Simulation summary

HSE run on orthorhombic Sn2Pb4S2Te3Se [Amm2] finished: formation energy per atom = -0.38 eV/atom
DFT-LDA run on ScTa3Nb5 [Imm2] (remark: doubtful: it includes the strain energy of another functional's geometry) finished: formation energy per atom = 0.10 eV/atom
WC run on tetragonal NiRu4Hf5 [P4/mmm] (remark: doubtful: it includes the strain energy of another functional's geometry) finished: formation energy per atom = -0.70 eV/atom
MACE-MPA-0 (machine-learned potential) run on monoclinic NbRhO4 [P2/c] finished: formation energy per atom = -1.89 eV/atom
r2SCAN+D3(BJ)+SOC run on CaAs2 [Pnma] (remark: doubtful: it includes the strain energy of another functional's geometry) finished: formation energy per atom = -0.90 eV/atom
r2SCAN+rVV10 run on tetragonal Al2InIr3 [P4/mmm] (remark: doubtful: it includes the strain energy of another functional's geometry) finished: formation energy per atom = -0.76 eV/atom
HSE run on Al3GaSe2S2Te2 [P1] finished: formation energy per atom = -0.86 eV/atom
GGA-PBEsol run on triclinic RuMo2Te4 [P-1] finished: formation energy per atom = -0.32 eV/atom
r²SCAN run on orthorhombic Ni4MnCr [Amm2] (remark: doubtful: it includes the strain energy of another functional's geometry) finished: formation energy per atom = 0.10 eV/atom
MACE-MPA-0 (machine-learned potential) run on orthorhombic GaCuZr [Pnma] finished: formation energy per atom = -0.47 eV/atom
optB88-vdW run on triclinic AgCuBrCl3 [P1] (remark: doubtful: it includes the strain energy of another functional's geometry) finished: formation energy per atom = -0.64 eV/atom
r2SCAN+SOC run on monoclinic Zn6CuRuCaSr [Cm] (remark: doubtful: it includes the strain energy of another functional's geometry) finished: formation energy per atom = -0.16 eV/atom
SCAN run on GeSbF5 [P1] (remark: doubtful: it includes the strain energy of another functional's geometry) finished: formation energy per atom = -2.33 eV/atom
optB88-vdW run on orthorhombic AlPdMg3 [Pmmn] (remark: doubtful: it includes the strain energy of another functional's geometry) finished: formation energy per atom = -0.37 eV/atom
AM05 run on monoclinic BiPd8P3 [Cm] (remark: doubtful: it includes the strain energy of another functional's geometry) finished: formation energy per atom = -0.41 eV/atom
PET-OMat-S (machine-learned potential) run on tetragonal SnPt2LaP [P4/nmm] finished: formation energy per atom = -0.98 eV/atom
PET-MAD-S 1.6 (machine-learned potential) run on orthorhombic AlMo5Nb6 [Immm] finished: formation energy per atom = -0.17 eV/atom
DFT-LDA run on tetragonal CaBa8 [I4/mmm] (remark: doubtful: it includes the strain energy of another functional's geometry) finished: formation energy per atom = 0.08 eV/atom
r²SCAN run on hexagonal Nb2CSi [P63/mmc] finished: formation energy per atom = -0.64 eV/atom
MACE-MPA-0 (machine-learned potential) run on monoclinic PtMnSeS3 [Pm] (remark: not the ground state; doubtful: it includes the strain energy of another functional's geometry) finished: formation energy per atom = -0.42 eV/atom
MACE-MPA-0 (machine-learned potential) run on cubic SrBa [Fd-3m] finished: formation energy per atom = 0.01 eV/atom
r²SCAN run on orthorhombic Ta5Ge [Cmmm] finished: formation energy per atom = -0.11 eV/atom
r²SCAN run on tetragonal Au2Pd5Sb [I4/mmm] finished: formation energy per atom = -0.28 eV/atom
rVV10 run on monoclinic Ta2PtSe6 [C2/m], nanosheet, 1-layer-thick film finished: formation energy per atom = -0.52 eV/atom
r²SCAN run on tetragonal plutonium(III) oxyfluoride [P4/nmm] (remark: doubtful: it includes the strain energy of another functional's geometry) finished: formation energy per atom = -3.87 eV/atom
rSCAN run on orthorhombic Al4SrBaS8 [C222] (remark: doubtful: it includes the strain energy of another functional's geometry) finished: formation energy per atom = -1.74 eV/atom
DFT-LDA run on monoclinic Ga3In2P4As [Cm] (remark: doubtful: it includes the strain energy of another functional's geometry) finished: formation energy per atom = -0.29 eV/atom
r2SCAN+D3(BJ) run on monoclinic Ag3Au [C2/m] finished: formation energy per atom = -0.05 eV/atom
GGA-PBEsol run on Ga7P2As3Sb2 [R3m] finished: formation energy per atom = -0.24 eV/atom
r²SCAN run on Ca2AsH [P4/nmm] finished: formation energy per atom = -1.12 eV/atom
PET-OMat-S (machine-learned potential) run on NiCuS4 [C2/c] (remark: doubtful: it includes the strain energy of another functional's geometry) finished: formation energy per atom = -0.12 eV/atom
GGA-PBEsol run on monoclinic beryllium diphosphide [C2/c] finished: formation energy per atom = -0.33 eV/atom